Simulation summary

B2GP-PLYP-D3(BJ)//ωB97X-D3(BJ) run on gas-phase dissociative ionization e⁻ + EtCp → C7H8⁺ (SMILES CCC1=CC=C[C]1) + H + 2 e⁻, parent molecule: ethylcyclopentadienyl radical (remark: not checked against measurements; a ground state's spin is unsure) finished: thermodynamic threshold (T = 0 K) = 12.76 eV
HISS run on monoclinic HfO2 [P21/c], Re on Hf's site, net spin 1 μB at charge -4 and 0 μB at charge -5 (remark: an unsure charge correction; this method missed its lab check) finished: (5-/4-) transition level above the valence band = 5.94 eV, (5-/4-) transition level below the conduction band = 0.64 eV
PBEsol on HSE06 geometries run on bixbyite In2O3, nearest-neighbor H_i–O_i pair, charge 0, spin 1/2, about C1 symmetry, nucleus: In with 7 O at 2.16 to 2.39 Å and 1 H at 2.43 Å, 2.18 Å from the atom with the most spin (remark: this charge is never the stable one) finished: CQ(¹¹⁵In) = 91.2 MHz, Voronoi spin population of the atom = -0.001 electrons
PBE0-D3(BJ)//ωB97X-D3(BJ) run on P(NH2)2⁺ + NH2⁻ channel in the electron-impact ion-pair dissociation of gas-phase P(NH2)3 (remark: not checked against measurements) finished: thermodynamic threshold (T = 0 K) = 8.95 eV
HSE06 run on As dangling bond (backed by one As, one Ga and one In) with added Cl near the interface of Al2O3 on As-terminated In0.5Ga0.5As(001), in the In0.5Ga0.5As, 0.9 Å away from interface 1 with Al2O3, top (001) face, arsenic termination (remark: one site in one model; the site was built around H, so may be tight; a lower structure may be missing; the passivant doesn't stay bonded at the defect; the defect moves or rebonds away from this site; not checked against measurements) finished: binding energy of Cl relative to a free Cl atom (positive if bound), charge state -1 before and after binding = 2.95 eV, energy released on binding a free Cl atom with the Fermi level in the middle of the In0.5Ga0.5As band gap = 2.95 eV, BE w.r.t. free Cl atom (positive = bound, EF at In0.5Ga0.5As CB edge) = 3.13 eV
DLPNO-CCSD(T)/CBS//B3LYP-D4 plus ωB97M-V/SMD solvation run on Si(OH)3-SiH3 + CH3CO3H reaction (aqueous Si-Si oxidation, cluster model of Si), 3 additional explicit water molecules, 1 M etchant, stepwise oxidation (remark: this method missed its lab check) finished: reactant-complex free energy at 25 °C, referenced to the free reactants = 14.7 kJ mol⁻¹, G(TS1) − G(separated reactants) for Si–O formation at 25 °C = 94.6 kJ mol⁻¹, free energy ΔG of the reaction intermediate referenced to infinitely separated reactants (adduct, 25 °C) = 68.1 kJ mol⁻¹, G(TS2) − G(separated reactants) at 25 °C (TS2: Si–O formation, Si–Si and O–O cleavage) = 76.3 kJ mol⁻¹, G(product complex) − G(separated reactants) at 25 °C = -546.9 kJ mol⁻¹
r2SCAN+rVV10 + transition-state theory with a kT/h prefactor run on three-coordinated Si defect (2 × N, 1 × O neighbors) near the interface of Si(001) with Si2N2O, 3.5 Å into the amorphous Si2N2O from interface 1, total charge 0, reaction: Si-H + HF → Si-F + H2 (remark: one path at one site in one model; not checked against measurements) finished: log10 of the ZPE-corrected forward rate constant in s⁻¹ at 125 °C = -3.3, log10 of the ZPE-corrected forward rate constant in s⁻¹ at 400 °C = 3.6
ωB97M-V//ωB97X-D3(BJ) run on gaseous ZrCp2Me⁻, anion of: bis(cyclopentadienyl)(methyl)zirconium (remark: a ground state's spin is unsure) finished: ground-state multiplicity = 1
r2SCAN run on amorphous InZnO_x (In/Zn = 5/1), O atom (bonded to 4 In; 2.52 Å from the defect) at an O vacancy holding two H (charge 0; as two H on metals; the missing O was bonded to 3 In; nearest metals In at 2.0 Å, In at 2.1 Å, In at 2.3 Å, In at 2.8 Å and In at 3.3 Å) (remark: such values missed their lab check; a learned potential made the glass) finished: electric quadrupole coupling constant C_Q of the O-17 nucleus = 1.89 MHz, asymmetry parameter η of the electric field gradient tensor = 0.37
r2SCAN run on Ga-doped wurtzite Al0.83Sc0.17N with Ga on 50% of cation sites, cell and ions relaxed to zero stress, single Ga24Al16Sc8N48 SQS cell finished: cell parameter a = 3.215 Å, lattice constant c = 5.141 Å
HSE06 run on α-quartz O2Si [P3_221], nearest-neighbor Ge_Si–O_i pair, charge -1, spin 1/2, about C1 symmetry, nucleus: O with 1 Si at 1.79 Å, 1 Ge at 1.81 Å and 1 O at 2.04 Å, part of the defect, 2.04 Å from the atom with the most spin finished: ¹⁷O isotropic hyperfine coupling constant = -9.33 MHz, anisotropic part b of the ¹⁷O hyperfine interaction (A∥ = a_iso + 2b) = -81.9 MHz, ¹⁷O CQ = 7.30 MHz, ηQ = 0.89, Voronoi spin population of the atom = 0.476 electrons, local s-channel spin population (PAW-sphere projection) = 0.005 electrons
LAK on r2SCAN geometries run on amorphous InGaO_x (In/Ga = 1/1), O atom (bonded to 1 In and 2 Ga; 3.75 Å from the defect) at interstitial H (charge -1; as H on metal; nearest metals In at 1.9 Å, In at 2.0 Å, Ga at 2.6 Å, In at 2.9 Å and Ga at 3.4 Å) (remark: such values missed their lab check; a learned potential made the glass; usually not the lowest form at this charge; includes a lasting rearrangement of the glass) finished: electric quadrupole coupling constant C_Q of the O-17 nucleus = 5.57 MHz
harmonic transition-state theory on optB88-vdW//rev-vdW-DF2 run on Al–Cl bond cleavage (Al(CH3CH(CH2)CH3)3Cl* → Al(CH3CH(CH2)CH3)3* + Cl*) on the Al/Sc termination of Al3Sc(111) (remark: the same calculation in rev-vdW-DF2 missed its lab check on barriers; only an estimate, as no saddle converged) finished: log10 kf(200 °C) in s⁻¹ = 10.7, log10 kf(300 °C) in s⁻¹ = 11.1, log10 kf(400 °C) in s⁻¹ = 11.3, base-10 logarithm of the per-site reverse rate constant in s⁻¹ at 300 °C and unit coverages = 8.0
DD-RSH-CAM run on MgO [Fm-3m], Sr_Mg defect finished: emission linewidth at 300 K for electron capture by the +1 charge state = 0.78 eV
RPBE//r2SCAN+rVV10 run on (100) surface of HfF4, reaction Hf(hfac)4* → Hf vacancy + Hf(hfac)4(g) at a top Hf atom (originally bonded to 6 F), 1.52 nm² slab cell (remark: not checked against measurements; a state may be metastable; crowded by its periodic images) finished: E_des of the etch product = -2.24 eV
HSE06 run on cubic diamond (C), Ga_C defect, total spin moment of 1 μB in the 0 charge state and 0 μB in the -1 charge state (remark: the carrier changes its orbital on the way; such barriers missed their lab check, and real ones can be far lower) finished: hole capture barrier from Marcus theory (initial charge state -1) = 0.64 eV
RPBE run on diffusion of the Ni self-interstitial in bulk NiAl (remark: the same calculation in r2SCAN missed its lab check) finished: Em = 0.18 eV
PW6B95-D3(BJ)//ωB97X-D3(BJ) run on encounter complex in the gas-phase silyl-transfer reaction between AlH(CH3)2 and Si2Cl6 yielding AlH(SiCl3)(CH3) and SiCl3CH3, multiplicity = 1 (remark: not checked against measurements) finished: enthalpy minus the summed enthalpies of the isolated reactants, all at 298 K = -35.5 kJ mol⁻¹
transition-state theory on r2SCAN+rVV10 run on Al2O3 (amorphous), one He atom, bottleneck in one glass cell, ring composition 5 Al + 5 O, center-to-nearest-atom distance 1.76 Å in the unperturbed host, shortest contact r(He···Al) = 1.86 Å (remark: not checked against measurements; a learned potential made the glass; uncertain by an order of magnitude or more; a real film may be far more permeable) finished: log10 permeability coefficient (mol m⁻¹ s⁻¹ Pa⁻¹) for that cell at 25 °C, dilute gas = -37.3, log10 permeability coefficient (mol m⁻¹ s⁻¹ Pa⁻¹) for that cell at 200 °C, dilute gas = -28.5, log10 permeability coefficient (mol m⁻¹ s⁻¹ Pa⁻¹) for that cell at 400 °C, dilute gas = -24.1
B2GP-PLYP-D3(BJ)//ωB97X-D3(BJ) run on gaseous HfI(NMe2), name: (dimethylamido)iodohafnium (remark: not checked against measurements) finished: vertical ionization energy = 6.61 eV, adiabatic ionization energy = 6.36 eV, AEA = 0.75 eV
r2SCAN+rVV10 run on single adatom of Ru on Mo(110) with one quarter of its top-layer sites taken by Sn (remark: the added element's arrangement is assumed) finished: shortest adatom–Mo bond length at the global-minimum site = 2.41 Å, height h at the preferred adsorption site, above the top atom of the clean surface = 1.19 Å, Bader charge at the most stable site = -0.56 e, absolute value of the Hirshfeld-projected spin moment on the adatom, most stable site = 0.49 μB
B3LYP-D4/C-PCM with no outer waters run on [AuCl3]2- (solvent: water), trigonal planar, singlet finished: zero-point vibrational energy (ZPVE) = 4.3 kJ mol⁻¹, harmonic wavenumber of the symmetric Au–ligand stretch = 217 cm⁻¹, Au coordination number = 3
LAK ΔSCF on r2SCAN geometries run on a-InGaZnO4 cooled at a rate of 3 × 10¹² K/s, Ga atom (neighbours O at 1.83, 1.84, 1.85 and 1.86 Å; nearest metal Zn at 2.90 Å), quenched structure 7, no defects (remark: not checked against measurements; a learned potential made the glass) finished: Ga 2p core-level shift (CLS) from the mean Ga binding energy in the pristine film = -0.32 eV
B3LYP-D4/C-PCM with 12 explicit outer waters run on uncharged aqueous species [CrO2Cl2(H2O)2], singlet state, octahedral geometry finished: average bond distance r(Cr–Cl) = 2.298 Å, ⟨r(Cr–O_oxo)⟩ = 1.561 Å, average Cr–O distance to the coordinated water molecules = 2.205 Å, number of H-bonds donated to outer-shell waters = 4, total number of HBs accepted from the outer solvating waters = 3
RPBE//rev-vdW-DF2 run on the reaction Ru(C6H6)(chd)(g) + 6 Al(C2H5)3(g) → RuAl6(s) + 2 C6H6(g) + 17/2 C2H4(g) + 19/2 C2H6(g) + 1/2 H2(g), chd: 1,3-cyclohexadiene (remark: this method missed its lab check, putting depositions too far uphill) finished: ZPE-uncorrected reaction energy (electronic energies only) = -4.86 eV, ΔG_rxn (200 °C, each gas at 1 bar) = -13.25 eV, ΔG_rxn (300 °C, each gas at 1 bar) = -14.88 eV, ΔG_rxn (400 °C, each gas at 1 bar) = -16.46 eV
r2SCAN + T-matrix and Boltzmann transport run on beta-N4Si3, Fe_i defect, q = +1, S = 3/2, without phonon–carrier scattering, orientational average (remark: this method missed its lab check on dopants that give free carriers; the defect's scattering is probably a little low; leaves out scattering by the defect's spin or reorientation; this method makes the pure crystal's conductivity far too high) finished: kL (300 K, defect conc. 1e17 cm⁻³) = 204 W/mK, κL at 300 K with 1 × 10¹⁸ defects/cm³ = 201 W/mK, phononic thermal conductivity at 300 K with 1 × 10¹⁹ defects per cubic centimetre = 186 W/mK, 300 K lattice thermal conductivity at a defect density of 1E20 cm-3 = 145 W/mK, lattice thermal conductivity at 300 K for a defect concentration of 1 × 10²¹ cm⁻³ = 64.4 W/mK
r2SCAN run on H at the W Σ3 (111) symmetric tilt GB with [1-10] tilt axis (bcc), areal solute density 1/0.70 nm⁻² (remark: only its sign was checked against measurements) finished: free-surface minus interface segregation energy per solute atom (Rice-Wang, negative = embrittling), with the most stable site on either fracture surface = -0.51 eV, change in ideal work of separation per area, solute in its most stable free-surface site on either side = -0.12 J/m²
r2SCAN+rVV10 run on Ge(111), with one H on each top Ge atom, etch step (*Ge)3GeH + H2O(g) → (*Ge)2GeH(OH) + *GeH (H2O breaking the Ge-Ge back bond), 1.25 nm² cell finished: Ge-O distance at the transition state (a bond that the reaction forms) = 1.92 Å, Ge-H distance at the transition state (a bond that the reaction forms) = 1.73 Å, scissile O–H bond length in the transition structure = 1.25 Å, TS bond distance of the Ge–Ge bond cleaved in the reaction = 3.40 Å, lower bound on the magnitude of the TS imaginary frequency = 786 cm⁻¹
scalar-relativistic CCSD(T) run on isolated system of one neutral nickel atom and one neutral molybdenum atom, pair energy minus the sum of the isolated-atom energies, lowest state found (remark: not checked against measurements; less sure, as one determinant describes the pair poorly) finished: two-body interaction energy at 1.8 Å separation = 0.294 eV, two-body interaction energy at 2 Å separation = -0.817 eV
transition-state theory on rev-vdW-DF2//r2SCAN+rVV10 run on bare rutile-phase TiO2(110) slab, etch step CH3Cl(g) → CH3 (on 1 O) + Cl (on 1 Ti) (CH3Cl breaking its C-Cl bond), 1.15 nm² slab cell (remark: not checked against measurements; sensitive to the slab's thickness) finished: base-10 logarithm of the forward rate per unoccupied site in s⁻¹, from the gas at 1 Torr, 25 °C = -17.5, base-10 logarithm of the forward rate per unoccupied site in s⁻¹, from the gas at 1 Torr, 250 °C = -9.3, base-10 logarithm of the forward rate per unoccupied site in s⁻¹, from the gas at 1 Torr, 600 °C = -4.7, log10 of the first-order rate constant in s⁻¹ for reaction of the adsorbed reactant at 25 °C = -16.2, log10 of the first-order rate constant in s⁻¹ for reaction of the adsorbed reactant at 250 °C = -4.1, log10 of the first-order rate constant in s⁻¹ for reaction of the adsorbed reactant at 600 °C = 2.3
DD-RSH-CAM run on rhombohedral AlLaO3 [R-3c], Sn_Al defect finished: nearest-neighbor Sn-O distance (charge state +1) = 2.00 Å, distance of the Sn atom from the lattice site, charge +1 = 0.00 Å
r2SCAN+rVV10 run on bare Cu(111), reaction SiH2I2 → SiHI2* + H*, 0.88 nm² cell finished: dTS(Si–H) of the bond cleaved in the reaction = 1.86 Å, TS imaginary frequency (lower bound) = 423 cm⁻¹